First-principles data

DFT (r2SCAN) gives neutral Srᵢ in strontium bismuth antimonide (Sr₄Bi₂Sb) (I4̄2d, tetragonal) (supercell of 28 atoms) a density of states N(E) averaged over approximately EF ± 0.4 eV of 0.523 states/eV per atom.
DFT (PBEsol) predicts that molybdenum ruthenium cobalt silicide (MoRuCoSi₃) (R3m, rhombohedral) has a density of states N(E) averaged over approximately EF ± 0.4 eV of 0.374 states/eV per atom.
DFT (PBEsol) gives copper silver indium telluride (CuAg₃In₄Te₈) (Cm, monoclinic) a density of states N(E) averaged over approximately EF ± 0.4 eV of 0.126 states/eV per atom and an energy of mixing ΔE_mix (reference states: AgInTe₂ and CuInTe₂, both in space group Pmn21) of 1.173 meV per atom.
BEEF-vdW predicts that Ni_Cu in L12 ZnCu₃ (substitution level 1/24) has a density of states N(E) averaged over approximately EF ± 0.4 eV of 0.296 states/eV per atom.